According to WC, alpha-Fe2O3 (R-3c) (no spin) (remark: doubtful: it includes the strain energy of another functional's geometry) has an energy relative to the ferromagnetically initialized state of -419.5 meV per Fe atom.

According to r2SCAN, triiron tetraselenide (C2/m) (non-spin-polarized) (remark: doubtful: it includes the strain energy of another functional's geometry) has an energy relative to the ferromagnetically initialized state of 208.6 meV per Fe atom.